Calculated properties

HSE06+D3(BJ) predicts that Hf3SSe2Te3 (P3m1) (biaxial ε_∥ = -3%, (0001) plane) has a V/N of 24.2 A^3/atom.